At the r²SCAN+rVV10 shifted to the HSE06 gap level, monoclinic Pb$_{3}$SeS$_{2}$ (C2/c) shows a refractive index at long wavelengths of 3.83, an electronic permittivity of 14.7, a refractive index at 589 nm of 4.79, a birefringence at long wavelengths of 0.011, a birefringence at 589 nm of 0.009 and an onset of direct absorption at 1 per μm of 0.95 eV.
At the DFT (r2SCAN) level, monoclinic Sr$_{3}$Ag$_{2}$In$_{4}$ (C2/m) shows a reflectance (450 nm) of 50 %, a reflectance (550 nm) of 64 %, a reflectance (633 nm) of 65 % and a reflectance (650 nm) of 65 %.
According to DFT (r2SCAN), orthorhombic IrIn$_{3}$ (Pnma) has a nearest neighbours (Ir–In) of 2.76 Å.
According to r²SCAN+rVV10, rhombohedral Ca$_{3}$GeCl$_{8}$ (R$\bar{3}$m) has a hole mass (in the ab plane) of 1.9 m_e and a hole mass (along c) of 3.9 m_e.
According to DFT (r2SCAN), monoclinic Sc$_{3}$MgHf (P2$_{1}$/m) has a resistivity times mean free path along worst axis of 99.4 ×10⁻¹⁶ Ω m².
At the DFT (r2SCAN) level, tetragonal V$_{6}$Au$_{2}$CN (P4/mmm) shows a magnetic moment of 0.00 μB/atom.
At the r²SCAN+rVV10 level, Ba4SI4 (C2/m) shows a width of hyperbolic range of 0.05 eV and a mean interband ε2 from 800 to 2500 nm of 5.2.
At the DFT (r2SCAN) level, monoclinic MnAs$_{2}$ (C2/m) shows a magnetic moment of 0.00 μB/atom.
According to DFT (r2SCAN), tetragonal La$_{2}$Rh$_{2}$Sn (P4/mbm) has an interband ε2 (3 eV) of 15 and an interband ε2 (5 eV) of 8.6.
According to DFT (r2SCAN), cubic LiSr$_{2}$RhO$_{6}$ (Fm$\bar{3}$m) has a magnetisation of 0.39 T and a spin polarisation at Fermi level of -94 %.
At the DFT (r2SCAN) level, tetragonal Mg$_{2}$ZnAl$_{9}$ (P4/mmm) shows an elastic constant (C11) of 118 GPa, an elastic constant (C12) of 63.2 GPa, an elastic constant (C13) of 56.9 GPa, an elastic constant (C33) of 122 GPa, an elastic constant (C44) of 41.2 GPa and an elastic constant (C66) of 44.8 GPa.
According to r²SCAN+U, monoclinic Cs$_{2}$PuI$_{5}$Cl (Cm) has a sizes of spin moments (with spin-orbit coupling, Pu) of 3.89 μB.
At the r²SCAN+U level, rutile NiF$_{2}$ shows a field gradient Vzz (Ni) of -0.97 ×10²¹ V/m², a field gradient's asymmetry (Ni) of 0.02, a quadrupole coupling size (Ni) of 3.82 MHz, a highest NQR line (Ni) of 1.91 MHz, a field gradient Vzz (F) of -9.45 ×10²¹ V/m² and a field gradient's asymmetry (F) of 0.40.
At the DFT (r2SCAN) level, orthorhombic Mg$_{2}$Cu$_{3}$ (Cmce) shows an electrons per atom (filled shells, Cu 3d) of 9.8 and a band centre from the Fermi level (filled shells, Cu 3d) of -3.21 eV.
According to r²SCAN+U shifted to the HSE06 gap, monoclinic NaCaMgCrSi$_{4}$O$_{12}$ (C2) has a refractive index at long wavelengths of 1.68, an electronic permittivity of 2.83, a refractive index at 589 nm of 1.70, a birefringence at long wavelengths of 0.031, a birefringence at 589 nm of 0.033 and a Abbe number of 64.
According to DFT (r2SCAN), Ca2NiGe2 (C2/m) has a states at the Fermi level of 0.44 per eV per atom.
At the DFT (r2SCAN) level, orthorhombic BaPd$_{2}$Ga$_{2}$Al (Cmcm) shows an electrons per atom (filled shells, Ba 5p) of 5.9, a band centre from the Fermi level (filled shells, Ba 5p) of -13.70 eV, an electrons per atom (filled shells, Pd 4d) of 9.3, a band centre from the Fermi level (filled shells, Pd 4d) of -3.62 eV, an electrons per atom (filled shells, Ga 4s) of 1.2 and a band centre from the Fermi level (filled shells, Ga 4s) of -6.43 eV.
At the DFT (r2SCAN) level, cubic Sc$_{2}$CuAl (Fm$\bar{3}$m) shows a permittivity at 633 nm (ε1) of 1.1 and a permittivity at 633 nm (ε2) of 16.
At the r²SCAN+rVV10 level, Ca5Sb2Te2 (Cmce) shows a nearest neighbours (Ca–Sb) of 3.06 Å and a nearest neighbours (Ca–Te) of 3.15 Å.
At the DFT (r2SCAN) level, orthorhombic ScMg$_{5}$Cu$_{6}$ (Cmmm) shows a colour CIELAB (L*) of 89, a colour CIELAB (a*) of -1, a colour CIELAB (b*) of 6 and a colour CIELAB (C*) of 6.
According to DFT (r2SCAN), orthorhombic Y$_{3}$RhPt$_{2}$In$_{2}$Ge (Amm2) has a nearest neighbours (Rh–Ge) of 2.50 Å, a nearest neighbours (Rh–In) of 2.80 Å, a nearest neighbours (Pt–Ge) of 2.84 Å, a nearest neighbours (Y–Rh) of 2.90 Å and a nearest neighbours (Y–Pt) of 2.94 Å.
According to hybrid DFT (HSE06), triclinic SbICl$_{6}$ (P$\bar{1}$) has a calculated band gap of 2.27 eV.
According to DFT (r2SCAN), cubic Rh$_{7}$Ga (Fm$\bar{3}$m) has a field gradient Vzz (Ga) of 0.00 ×10²¹ V/m².
At the r²SCAN+rVV10 shifted to the HSE06 gap level, Na3AuTe2 (R-3c) shows a refractive index at long wavelengths of 2.31, an electronic permittivity of 5.33, a refractive index at 589 nm of 2.51, a birefringence at long wavelengths of 0.596, a birefringence at 589 nm of 0.767 and a Abbe number of 8.3.